Simulation summary

According to revTPSS, orthorhombic Au2NiIn (space group Pmmm, orthorhombic) (remark: doubtful: it includes the strain energy of another functional's geometry) has a formation energy of -0.09 eV/atom. According to DFT-LDA, hexagonal ordered W0.5Mo0.5Se2 (space group P-6m2, hexagonal) has a formation energy of -0.67 eV/atom. According to PET-OMAD-S (machine-learned potential), In3GaSb4 (space group P3m1) has a formation energy of -0.07 eV/atom. According to vdW-DF2, tetragonal MnNiCl4 (space group P4/nbm, tetragonal) has a formation energy of -1.13 eV/atom. At the DFT-LDA level, orthorhombic TiAl (space group Pmm2, orthorhombic) (remark: doubtful: it includes the strain energy of another functional's geometry) shows a formation energy of -0.23 eV/atom. When TiAl (L10 (γ), P4/mmm) is measured, the formation enthalpy is -75.3 kJ/mol (298 K). According to MACE-MPA-0 (machine-learned potential), monoclinic SrZrZn4Sb4 (space group P2/m, monoclinic) (remark: doubtful: it relaxed to a cell whose proportions differ from the given one's by over 8%) has a formation energy of -0.28 eV/atom. According to MACE-MPA-0 (machine-learned potential), tetragonal Cs2LaTa2O8 (space group P4/mmm, tetragonal) has a formation energy of -2.74 eV/atom. According to DFT-LDA, tetragonal SrZrO3 (space group I4/mcm) (remark: doubtful: it includes the strain energy of another functional's geometry) has a formation energy of -3.64 eV/atom. When SrZrO3 (Pnma) is measured, the formation enthalpy is -1767.3 kJ/mol (298 K).